Calculated properties

Q: What does LAK on r²SCAN geometries give for an O atom (neighbours In at 2.06 Å (which has 5 O), In at 2.18 Å (6 O), In at 2.19 Å (5 O), In at 2.25 Å (5 O); 2.39 Å from the defect) at an O vacancy holding two H (charge 0; as two H on metals; the missing O was bonded to 4 In; nearest metals In at 1.9 Å, In at 2.1 Å, In at 2.4 Å, In at 2.6 Å and In at 3.4 Å) in amorphous ternary oxide containing indium and zinc in a mole ratio of 2 to 1 (remark: such values missed their lab check; a learned potential made the glass)?
A: The ¹⁷O quadrupole coupling C_Q (eQV_zz/h) is 1.81 MHz and the EFG asymmetry parameter η is 0.57.

Q: What does LAK on r²SCAN geometries give for an O atom (bonded to 2 Ga and 1 Zn at 1.81 to 1.95 Å) (the lower in coupling of 2 such) in amorphous Ga-Zn oxide (Ga:Zn = 2:1) (defect-free, quenched sample 7) (remark: such values missed their lab check; a learned potential made the glass)?
A: The ¹⁷O quadrupole coupling C_Q (eQV_zz/h) is 4.38 MHz.

Q: What does HSE06 on r²SCAN geometries give for an O atom (bonded to 2 In and 2 Zn; 2.49 Å from the defect) at an O vacancy with one H 2.6 Å away (charge -1; as H on metal; the missing O was bonded to 2 In and 2 Zn; the metals nearest to the vacant site are Zn at 1.6 Å, In at 1.9 Å, In at 2.1 Å, Zn at 2.5 Å and Zn at 3.5 Å) in amorphous In-Ga-Zn oxide (In:Ga:Zn = 2:1:1) (remark: such values missed their lab check; a learned potential made the glass; metals trap two of the electrons, and in HSE06 such forms are almost never as stable as charge +1)?
A: The ¹⁷O quadrupole coupling C_Q (eQV_zz/h) is 2.47 MHz.

Q: What does LAK on r²SCAN geometries give for an O atom (bonded to 2 In and 1 Ga at 1.82 to 2.19 Å) in amorphous In-Ga oxide (In:Ga = 2:1) (defect-free, quenched sample 4) (remark: such values missed their lab check; a learned potential made the glass)?
A: The ¹⁷O quadrupole coupling C_Q (eQV_zz/h) is 4.87 MHz.